Calculated properties

Calculations on the strontium–rhodium neutral-atom pair in isolation (lowest electronic state found, relative to the separated-atom limit) with scalar-relativistic Hartree-Fock (remark: not checked against measurements) yield an interatomic potential at 1.3 Å of 46.80 eV, an interatomic potential at 1.4 Å of 29.58 eV, an interatomic potential at 1.5 Å of 18.72 eV, an interatomic potential at 1.6 Å of 11.94 eV, an interatomic potential at 1.8 Å of 5.234 eV and an interatomic potential at 2 Å of 2.899 eV.
Calculations on the reaction CH3NH* → CH3* + NH* on Mo(110) with optB88-vdW//rev-vdW-DF2 (remark: the same calculation in rev-vdW-DF2 missed its lab check) yield an energy barrier for the surface reaction from the adsorbed initial state of 1.26 eV.
Calculations on Ga-doped wurtzite Al0.75Sc0.25N with Ga on 8.33% of cation sites ((0001)-oriented film at +2% epitaxial strain, biaxial, one Al32Sc12Ga4N48 special quasirandom structure, uniform switching through the hexagonal layered (h-BN-type) phase) with DFT-r2SCAN (remark: the same calculation in r2SCAN+rVV10 missed its lab check; real films switch at far lower fields) yield an intrinsic coercive field from max. dE/dP along the path, forward switching of 20.5 MV/cm and a backward intrinsic coercive field (maximum-slope estimate from the switching path) of 19.8 MV/cm.
Calculations on one carbon atom introduced into the amorphous Ta2N structure (in one cell, at the highest saddle of the easiest endless path, with nearby atoms Ta 2.00, Ta 2.03, Ta 2.18, Ta 2.42 Å away, without zero-point energy) with DFT-r2SCAN (remark: not checked against measurements; an unconverged hop may be higher; for H in metallic glasses such barriers are mostly above the measured ones; a learned potential made the glass) yield an activation energy of permeation (per atom, from diamond) of 1.80 eV and an activation energy for diffusion of 2.93 eV.
With optB88-vdW//rev-vdW-DF2, we obtain for the F-transfer step from adsorbed WF5 to the W(110) surface, WF5* → WF4* + F* (remark: the same calculation in rev-vdW-DF2 missed its lab check; the saddle is mainly another motion than the bond's breaking) an energy barrier for the surface reaction from the adsorbed initial state of 0.28 eV.
With LAK on r²SCAN geometries, we obtain for an O atom (bonded to 3 In and 1 Zn; to 2 In and 1 Zn without the defect; 1.91 Å from the defect) at an O vacancy holding one H (charge -1; as H on metal; the missing O was bonded to 2 In and 1 Zn; nearest metals In at 1.6 Å, In at 2.1 Å, In at 2.2 Å, Zn at 2.6 Å and Zn at 3.1 Å) in amorphous mixed oxide of indium, gallium and zinc in the atomic proportions 3:1:1 (remark: such values missed their lab check; a learned potential made the glass; it may ionize in a larger cell; metals trap two of the electrons, and in HSE06 such forms are almost never as stable as charge +1) a ¹⁷O NMR quadrupolar coupling parameter C_Q of 3.50 MHz.
With r²SCAN+rVV10//rev-vdW-DF2, we obtain for orthorhombic F3OW (P212121) (remark: not checked against measurements; open d shells are described poorly without a U) a harmonic enthalpy of formation at 298 K from solid W, O2 gas at 1 bar and F2 gas at 1 bar of -2.645 eV/atom.
Calculations on the etch step *Ga + *OH + HF(g) + HF(g) → *Ga-F + HF(g) + H2O(g) (HF turning OH into H2O, with a second HF as the proton's relay, with its F going to Ga) on amorphous InGaZnO4 surface with 6.9 OH nm⁻² (surface unit cell of 1.16 nm²) with ωB97M-V//r²SCAN+rVV10 (remark: not checked against measurements; one patch of a glass that a learned potential made; the surface is metastable, as it has a lower form) yield a ΔE_rxn (separated reactants → separated products) of -0.34 eV and a reaction energy from the separated reactants to the separated products, at the best site found of -0.38 eV.
Calculations on CH3CHC adsorbed on Si/Ti-terminated C54-TiSi2(131) (axes a < b < c) with rev-vdW-DF2 (remark: this method missed its lab check) yield an E_f (vs. CH4(g), H2(g)) of 2.21 eV.
Calculations on the gas-phase dissociation InCl2(NH2)⁻ → InCl2⁻ + NH2 with ωB97M-V//ωB97X-D3(BJ) (remark: not checked against measurements) yield a ΔE of dissociation at 0 K of 1.39 eV.
With PBEsol + spin-orbit coupling + Landauer transport, we obtain for Ru segregated at the fcc Ir Σ5 (210)[001] symmetric tilt GB (dopant on Ir site, 3.03 dopant atoms/nm²) (remark: the same calculation in r2SCAN missed its lab check on pure metals' clean boundaries; the solute hardly binds there; the solute's site lies off the boundary plane; may not be converged) an excess specific resistance relative to the clean boundary of 0.064 fΩ m², a RA product of 0.560 fΩ m², a mean electron reflection probability of 52.3 % and a Landauer conductance per unit cross-sectional area of 0.9332 ×10¹⁵ S/m².
With r²SCAN ΔSCF on r²SCAN+rVV10 geometries, we obtain for an F atom (bonded to Ge of the surface) of reacted NF3 (split into F2N (on Ge) and F (on Ge)) on bare Ge(100), with buckled dimers (p(2×2)) (coverage 0.78 per nm²) (remark: other products may be lower) a binding energy Eb of the fluorine 1s level with respect to the vacuum level of the surface without adsorbates (calibrated to one measured line) of 688.90 eV.
With DFT-r2SCAN, we obtain for a Ga atom (bonded to 5 O; 3.93 Å from the defect) at interstitial H (charge +1; as a hydroxyl; nearest metals In at 2.5 Å, Ga at 2.5 Å, In at 2.6 Å, Ga at 3.0 Å and Ga at 3.0 Å) in amorphous In-Ga-Zn oxide (In:Ga:Zn = 1:2:1) (remark: not checked against measurements; a learned potential made the glass; includes a lasting rearrangement of the glass; without the cell's charged background, about 0.2 eV higher per unit of positive charge; with the core hole its sign may differ) a Ga 1s binding energy shift without final-state effects, relative to the Ga average in the defect-free film of 0.22 eV and a change in the atom's initial-state Ga 1s binding energy on introducing the defect of -0.01 eV.
Calculations on *SiHN(CH3)2 → *SiN(CH3)2 + *H on the Co/Si-terminated CoSi(100) facet with harmonic transition-state theory on optB88-vdW//rev-vdW-DF2 (remark: the same calculation in rev-vdW-DF2 missed its lab check on barriers) yield a log10 of the forward rate coefficient in s⁻¹ at 200 °C of 9.6, a log10 of the forward rate coefficient in s⁻¹ at 300 °C of 10.3 and a log10 of the forward rate coefficient in s⁻¹ at 400 °C of 10.9.
With rev-vdW-DF2, we obtain for surface-bound PtCl(CO)2 on PtSi (011) in the b < a < c axis setting, Si-terminated (remark: this method missed its lab check; a bond is so stretched that an adsorbate may be little more than its pieces; some starts fell apart, so it may be short-lived) a formation energy relative to Pt(s), CH4(g), H2O(g), HCl(g) and H2(g) of 2.89 eV.
Calculations on the aqueous cleavage of the Si-N bond of Si(SiH3)2(NH2)-NHSiH3 (a cluster model of silicon-rich nitride) by acid hydrolysis with H3O⁺ (extra explicit waters: 3, etchant: 1 M, mechanism: associative) with ωB97M-V/C-PCM//B3LYP-D4 (remark: this method missed its lab check) yield a G_rel of the reactant complex (RC) at 25 °C, with the infinitely separated reactants set to zero of -14.3 kJ mol⁻¹, a G(TS1) − G(separated reactants) for Si–O bond formation with H transfer at 25 °C of 15.8 kJ mol⁻¹, a ΔG(INT1, adduct) at 25 °C relative to separated reactants of 13.0 kJ mol⁻¹, a free energy of the second transition state (2 hydrogen transfers) with respect to the isolated reactants at 25 °C of 24.4 kJ mol⁻¹, a Gibbs free energy of the second intermediate (adduct) relative to the separated reactants at 25 °C of -30.3 kJ mol⁻¹ and a Gibbs free energy change from the separated reactants to the product complex at 25 °C of -22.6 kJ mol⁻¹.
Calculations on zirconium substituting for silicon at a (0001) quadruple Shockley-type stacking fault, (4,4) in Zhdanov notation, in hexagonal CSi (P63mc) (4H polytype, Zhdanov symbol read towards the Si-terminated face, charge state q = 0) with PBEsol on rescaled r²SCAN geometries (VASP) (remark: not checked against measurements) yield a segregation energy at the site closest to the fault plane (relative to the bulk cubic site, negative if bound) of 0.220 eV and a segregation energy at the most favorable site near the fault (relative to the bulk cubic site, negative if bound) of 0.011 eV.
Calculations on an O atom (bonded to 3 Al at 1.77 to 1.92 Å; 5.5 Å from the defect's centre; 5.2 Å into the amorphous Al2O3 from the interface) at an O vacancy (charge 0; 5.8 Å into the amorphous Al2O3 from the interface) in a stack of Al2O3 film on a cation-terminated (001) In0.5Ga0.5As substrate with HSE06 ΔSCF (remark: atoms' shifts narrowly missed their lab check; one small model of the interface; the alloy is an ordered stand-in; not converged with the cell's size) yield an O 1s core-level shift relative to the same atom in the defect-free structure of 0.23 eV.
With ωB97M-V without VV10//ωB97X-D3(BJ), we obtain for gaseous Ta(SiCl3)Cl4 (name: tetrachloro(trichlorosilyl)tantalum) (remark: not checked against measurements) an electronic contribution to the mean static polarizability of 25.0 Å³.
With DFT-PBEsol, we obtain for the band of the antisymmetric N-C stretch of CH3 bonded to N (mixed with the skeletal bend at Si bonded to C and three N; 2 modes per cell) at the reacting site after the step N-H* + SiMe2(NMe2)2 → N-SiMe(NMe2)2* + CH4 on β-Si3N4(0001) with 6.0 NH2/nm² and 6.0 NH/nm² (1.5 nm² supercell) (remark: such values missed their lab check in r2SCAN+rVV10; the product may have lower forms) an intensity-weighted centroid of the harmonic frequencies of 1194 cm^-1.
With vdW-DF2, we obtain for propane adsorbed on bare Cu(111) (coverage 1.14 per nm², intact) (remark: the same calculation in r2SCAN+rVV10 missed its lab check) an Ead (negative values indicate attraction to the surface) of -0.28 eV.
With LC-ωPBE-D3(BJ)/SMD//B3LYP-D4, we obtain for the Si–O bond-breaking reaction of Si(OSiH3)(OH)2-OSiH3 (SiO2 cluster model) in water with NH2OH as the O-nucleophile (extra explicit waters: 3, etchant: 1 M, mechanism: associative) (remark: this method missed its lab check; the change with temperature is unreliable) a per-bond log10 TST rate (rate in s⁻¹) for 1 M etchant at T = 80 °C of -2.2.
With r²SCAN+rVV10, we obtain for an orthorhombic (Pca2_1) Hf0.5Zr0.5O2(001) ferroelectric capacitor with W(110) electrodes at zero bias (8 cation planes thick, ordered alloy, bcc W strained to fit the film, abrupt single-domain model, polarization counted from cubic fluorite, with 1/2 N added for each outermost cation at its top interface, polarized toward the top interface, planes counted from the interface that the polarization points away from) (remark: not checked against measurements) an out-of-plane polar cation–anion displacement in cation layer 2 of 0.29 Å, an out-of-plane polar cation–anion displacement in cation layer 3 of 0.30 Å, an out-of-plane polar cation–anion displacement in cation layer 4 of 0.31 Å, an out-of-plane polar cation–anion displacement in cation layer 5 of 0.31 Å, an out-of-plane polar cation–anion displacement in cation layer 6 of 0.31 Å and an out-of-plane polar cation–anion displacement in cation layer 7 of 0.32 Å.
Calculations on the gas-phase dissociative ionization e⁻ + MoO2(OMe) → MoO(OMe) + O⁺ + 2 e⁻ with ωB97M-V//ωB97X-D3(BJ) (remark: not checked against measurements) yield an Eth (thermochemical, 0 K) of 19.96 eV.